r2SCAN predicts that TlGa2AlP4 (Pm) has a calculated electronic band gap of 1.03 eV.
PBE+D3(BJ) predicts that InGaP2 (P-4m2, #115) (in the InGaAs2 lattice) has a calculated electronic band gap of 0.23 eV. In experiments on unstrained InGaP2 (phase not stated), the band gap is 1.8 eV.
PBEsol gives Nb4TiN5 (I4/mmm, #139) a calculated electronic band gap of 0.00 eV.
PBE+D3(BJ) predicts that InGa3Se4 (P3m1, #156) has a calculated electronic band gap of 0.56 eV.